{"formula": "ClF3 adsorbed on Si(100)-(2×1) with one NH2 and one H per dimer, all NH2 on the same side of the row", "case": "coverage 0.85 per nm², reacted: split into Cl (on Si) and 3 × F (on Si), 3 Cl-F bonds opened", "xc": "RPBE-D3//r2SCAN+rVV10", "remark": "not checked against measurements; other products may be lower", "E_ads for reactive adsorption from the gas phase (negative if exothermic) [eV]": -10.20}